At the the Boltzmann equation for a metal (on r2SCAN's electron-phonon coupling, with PBEsol's spin-orbit correction) level, RuPtBe2 (Fm-3m) shows an electron λ_mfp (300 K, r2SCAN, any SOC correction applied) of 6.9 nm, a phonon contribution to the electrical resistivity at 300 K of 9.34 μΩ·cm, a r2SCAN resistivity of a square wire of width 8 nm at 300 K, including any spin-orbit correction of 15.5 μΩ·cm, a r2SCAN Drude scattering time τ of electrons at 300 K, including any SOC correction of 8.9 fs, a ρ_max/ρ_min over directions (r2SCAN, SOC-corrected where applicable) of 1.00 and an electrical resistivity due to phonon scattering at 300 K in the direction of highest conductivity (r²SCAN plus any spin-orbit coupling correction) of 9.34 μΩ·cm.

At the r2SCAN+rVV10 level, La5RhGa2 (I4/mcm) shows a ΔHf of -0.5 eV per atom.

At the Meep, on r2SCAN level, LiMgNiZnGa2 (P3m1) shows a wire grid polarizer contrast ratio at 248 nm of 19.3 dB and a wire-grid transmittance T at λ = 248 nm of 51 %.

At the DD-RSH-CAM with spin-orbit coupling level, melilite-type Ba2MgSi2O7 shows a calculated DD-RSH-CAM direct–fundamental gap difference Eg,dir − Eg of 0.06 eV.